DFT results

OH adsorbed on Al/Rh-terminated RhAl(110) precovered with 5.9 Al(CH3) per nm² (1.01 nm² cell) was studied in optB88-vdW//rev-vdW-DF2 (remark: the same calculation in rev-vdW-DF2 missed its lab check on clean surfaces; the surface itself rearranges), where its formation energy (against H2O(g) and H2(g)) equals -0.82 eV and its change in adsorption energy from the clean surface (positive if weaker) equals -0.06 eV. The band of the Si-O stretch of OH bonded to Si (mixed with the motion of the slab's own bonds; the higher in wavenumber of 2 such; 2 modes per cell) at the reacting site before the step O-HfCl3* + glycol → O-HfCl2(OCH2CH2OH)* + HCl (earlier: HfCl4 binds at O-H and loses Cl as HCl) on low-cristobalite SiO2(101) (single-silanol coverage: 4.9 nm⁻²) (A_cell = 1.6 nm²) was studied in r2SCAN+rVV10, where its mean length of the stretching bonds equals 1.616 Å, its Cartesian force constant between the bond's two atoms (along the bond) equals 28.6 eV/Å² and its share of the named motion in the band equals 69 %. a single Co adatom on β-Si3N4(0001) with 6.0 Si-H and 6.0 NH per nm² (with any surface reaction taken into account) was studied in GGA-PBEsol (remark: the same calculation in r2SCAN+rVV10 missed its lab check; it reacts with the surface, and a lower structure may well be missing), where its binding energy against the free atom (positive if bound) equals 2.64 eV. Within LAK on r2SCAN geometries, an O atom (bonded to 4 In; 3.23 Å from the defect) at an O vacancy holding two H (charge 0; as two H on metals; the missing O was bonded to 2 Ga and 1 Zn; nearest metals Ga at 1.6 Å, Ga at 2.1 Å, Zn at 2.1 Å, Ga at 3.2 Å and In at 3.5 Å) in amorphous indium gallium zinc oxide with an atomic ratio of In:Ga:Zn = 10:1:1 (remark: such values missed their lab check; a learned potential made the glass; includes a lasting rearrangement of the glass) is found to have a quadrupole coupling C_Q of ¹⁷O of -1.81 MHz. the gas-phase ligand exchange Mo((CH3)3CN)2Cl2 + SiH3N(CH3)2 → Mo((CH3)3CN)2(N(CH3)2)Cl + SiH3Cl was studied in ωB97M-V//ωB97X-D3(BJ) (remark: not checked against measurements), where its activation enthalpy at 298 K (from separated reactants, singlet path) equals 10.3 kJ/mol. Within PBEsol ΔSCF on r2SCAN+rVV10 geometries, a Si atom (in SiH3; bonded to 3 H, and to O of the surface) of the adsorbed product of the step O-H* + SiH3(NiPr2) → O-SiH3* + HNiPr2 on (-111)-oriented monoclinic ZrO2 with a hydroxylated surface holding 2.3 terminal OH, 2.3 bridged OH and 2.3 H2O per square nanometre (at a coverage of 0.75/nm²) (remark: not checked against measurements; the product may have lower forms) is found to have a core-level Si 2p3/2 binding-energy shift (relative to Si bonded to 3 H and N in gaseous SiH3(NiPr2)) of -0.44 eV. Within LAK on r2SCAN geometries, an In atom (with a share of the trapped electrons; neighbours O at 2.14, 2.15, 2.19 and 2.23 Å; nearest metal In at 2.87 Å; 2.23 Å from the defect) at an O vacancy (charge 0; the missing O was bonded to 3 In and 1 Zn; nearest metals In at 1.9 Å, In at 2.2 Å, Zn at 2.5 Å, In at 2.6 Å and Ga at 3.2 Å) in amorphous In-Ga-Zn oxide (In:Ga:Zn = 4:1:1) (remark: such values missed their lab check, which had only other elements; a learned potential made the glass) is found to have a quadrupole coupling C_Q of ¹¹⁵In of 232 MHz and a field-gradient asymmetry η of 0.75. A surface Al atom (bonded to 9 Al, and to Pt of the adsorbate; level with the adsorbate-free surface's top heavy atom) beside reacted Pt(MeCp)Me3 (split into C3H9Pt (on Al) and C6H7 (on Al)) on clean Al(111) surface (at a coverage of 0.91/nm²) was studied in RPBE ΔSCF on r2SCAN+rVV10 geometries (remark: its lab check passed, but had no case like this; other products may be lower), where its core-level Al 2p3/2 binding energy (from the Fermi level, calibrated to one measured line) equals 72.73 eV and its core-level Al 2p3/2 binding-energy shift (relative to the substrate's own line) equals 0.09 eV.